With HISS, we obtain for rhombohedral Pb$_{3}$Se$_{4}$Sn$_{2}$Te (space group R3m) (strained +4.5% in shear between [0001] and [1$\bar{1}$00]) (remark: doubtful: the cells may differ in a second way, such as a distortion that only some of them made, so their differences needn't come from the stated change) a strain energy of 3.783 meV/atom and a shear stress of 1.437 GPa.

Calculations on α-platinum dioxide (space group P6$_{3}$mc) (under biaxial strain of +2% in the (0001) plane) with LDA yield a cell volume per atom of 11.3 A^3/atom.

Calculations on Rb2HgSe2 (space group I4/mmm) with SOGGA11 (remark: doubtful) yield a hole conductivity effective mass (directional harmonic mean) of 1.521 m_e.

Calculations on tetragonal AlGa$_{2}$Ti (space group I$\bar{4}$m2) (with the lattice vectors of ZrGa$_{2}$Al) with PBEsol yield a ρλ figure of merit for basal-plane transport of 14.66 10⁻¹⁶ Ω m² and a c-axis resistivity scaling figure of merit (ρ$_{0λ}$) of 17.06 10⁻¹⁶ Ω m².

With PBEsol+DMFT, we obtain for tetragonal CrRuTaZr (space group P4mm) a largest long-lived d-shell local moment in the paramagnetic state of 0.544 μB, a max. d-shell μ$_{inst}$ of 2.003 μB and a quasiparticle mass enhancement 1/Z of 1.378.

Calculations on monoclinic ordered RbIBr$_{0.5}$Cl$_{0.5}$ (space group Cm) (strained +3.38% in shear between [001] and [010]) with r2SCAN yield a strain energy of 1.430 meV/atom and a shear stress of 0.310 GPa.

With HSE06, we obtain for WRu3Al2 (space group P4/mmm) a K$_{0}$ of 249 GPa.

Calculations on tetragonal AgAlGeSe$_{4}$ (space group I$\bar{4}$) with PBEsol yield a direction-averaged n(0) of 2.972.

Calculations on trigonal CNbZr (space group P3m1) with r2SCAN yield a ρλ figure of merit for basal-plane transport of 8.571 10⁻¹⁶ Ω m² and a c-axis resistivity scaling figure of merit (ρ$_{0λ}$) of 9.900 10⁻¹⁶ Ω m².

Calculations on orthorhombic BiCa$_{2}$InS$_{5}$ (space group Cmc2$_{1}$) with HSE06 yield a cell volume per atom of 23.6 A^3/atom.

With PBEsol, we obtain for monoclinic ordered Zn$_{0.5}$Cd$_{0.5}$HOF (space group Pm) (remark: without LO-TO splitting) a top zone-centre optical mode of 3258 cm-1.

Calculations on orthorhombic CGe$_{3}$Si$_{4}$ (space group Amm2) with r2SCAN yield a density of states within about 0.2 eV of the Fermi energy of 0.055 states/eV per atom.

With PET-OMat-S (machine-learned potential), we obtain for cubic BaFeO$_{3}$ (remark: without LO-TO splitting) a top zone-centre optical mode of 425 cm-1.

Calculations on cubic CaLi$_{2}$ (space group Fd$\bar{3}$m) with PBEsol yield an electron-phonon coupling constant λ of 0.235 and an electron mean free path at room temperature of 11.51 nm.

Calculations on AuSbSe2 (space group R-3m) with HSE06 yield a cell volume per atom of 30.5 A^3/atom.

Calculations on cubic Ga$_{4}$N$_{3}$P (space group P$\bar{4}$3m) with r2SCAN yield a heat of formation of -0.39 eV atom⁻¹.

With HSE06, we obtain for B3P2Sb (space group P-4m2) a softest optical mode frequency at q = 0 (negative if unstable) of 106.8 cm-1.

With PBEsol, we obtain for CaCl2-type germanium dioxide (space group Pnnm) (at 4.5 gigapascals) (remark: without LO-TO splitting) a top zone-centre optical mode of 841 cm-1. In the lab, GeO2 (rutile, P42/mnm) at ambient pressure shows a highest zone-centre phonon of 870 cm⁻¹ (single crystal, B2g, Raman).

With PBEsol, we obtain for orthorhombic Cu$_{2}$SnTe$_{3}$ (space group Imm2) a cell volume per atom of 28.0 A^3/atom.

Calculations on orthorhombic AgAuSe$_{6}$Sr$_{2}$Y$_{2}$ (space group Amm2) with PBEsol yield a cell volume per atom of 24.5 A^3/atom.

With HSE03, we obtain for CaSc2ZrO6 (space group R3) (at 5 GPa) a computed E$_{g}$ (direct) of 5.985 eV.

With PBEsol, we obtain for BaMg2O3 (space group Immm) an a of 3.569 Å, a unit-cell edge length b of 4.181 Å, a c-axis lattice parameter of 10.60 Å, a mass per unit volume of 4.910 g/cm^3, an average nearest-neighbor distance of 2.153 Å and a shortest Mg–X distance (X in the first shell) of 2.022 Å.

Calculations on Ti2Rh2BiAs (space group P-4m2) with PET-OMAD-S (machine-learned potential) yield a softest optical mode frequency at q = 0 (negative if unstable) of 92.93 cm-1.

With r2SCAN, we obtain for Cr2Mn3Al (space group P4/mmm) (at 10 GPa) a density of states within about 0.2 eV of the Fermi energy of 0.488 states/eV per atom.

With PBEsol, we obtain for tetragonal Co$_{2}$IrNb (space group P4/mmm) (under biaxial strain of -1.6% in the (110) plane) (remark: without LO-TO splitting) a top zone-centre optical mode of 252 cm-1.

With r2SCAN, we obtain for tetragonal CaCd$_{3}$La$_{2}$ (space group P4/mmm) a softest optical mode frequency at q = 0 (negative if unstable) of 56.72 cm-1.

Calculations on NbNi3 (space group Pmmn) with PBEsol yield a density of states within about 0.2 eV of the Fermi energy of 0.654 states/eV per atom.

Calculations on Hf3WO8 (space group Immm) (on the lattice of Ir3WO8) with PBEsol yield a density of states within about 0.4 eV of the Fermi energy of 0.444 states/eV per atom.

With HSE06, we obtain for monoclinic AlGa$_{2}$P$_{2}$Sb (space group Cm) a computed E$_{g}$ (direct) of 1.503 eV.

Calculations on NbFe2 (space group I4/mmm) with PBEsol yield a heat of formation of -0.03 eV atom⁻¹. When NbFe2 (P63/mmc) is measured, the formation enthalpy is -11.1 kcal/mol (298 K).

Calculations on orthorhombic Ba$_{3}$O$_{7}$Sn$_{2}$ (space group Cmmm) with PBEsol yield a hole conductivity effective mass (directional harmonic mean) of 1.233 m_e.

With HSE06, we obtain for hexagonal Ag$_{2}$Hf (space group P6/mmm) (remark: doubtful: it includes the strain energy of another functional's geometry) a heat of formation of 0.07 eV atom⁻¹.